Computed values

## orthorhombic Pb3ZrTi2O9 (space group Pmm2), neutral O vacancy defect (site 4 of 6), 30-atom host supercell, chemical potentials taken from the elemental phases
SevenNet-l3i5 (machine-learned potential) results
ΔE_f: 5.10 eV

## trigonal ordered Cd0.5Hg0.5Se0.5Te0.5 (space group P3m1), (11-20) facet, 9.1 Å slab
r2SCAN results
ionization potential: 5.69 eV

## rhombohedral In2CS (space group R3m)
PBE results
elastic stiffness c44: 19.79 GPa

## orthorhombic PdPtGeSi (space group Pmn2_1), (100) facet, 3.6 Å slab
PBE results
electronic density of states near the Fermi level (within about 0.2 eV): 0.577 states/eV per atom

## KYS2 (space group R-3m), (11-20) surface, 6.1 Å film
PBE results
surface energy per unit area: 0.74 J/m^2

## hexagonal La2O3 (space group P-3m1), N substituting for O (4-fold site), 1 in 18
MACE-MPA-0+D3(BJ) (machine-learned potential) results
substitutional energy: 4.67 eV

## Ge3Si3N8 (space group R3), neutral Ge vacancy, 28-atom cell, from the pure elements
PBEsol results
remark: doubtful: it includes the strain energy of another functional's geometry
ΔE_f: 8.54 eV

## m-HfO2, (001) facet, 10.5 Å slab
HSE06 results
remark: doubtful: the cells may differ in a second way, such as a distortion that only some of them made, so their differences needn't come from the stated change
ionization potential: 8.27 eV